Computed values

Within PBEsol+D3, Be4CsAs3 in P4/mmm, tetragonal (+1.5% [001] uniaxial strain) is found to have a computed electronic band gap of 0.32 eV.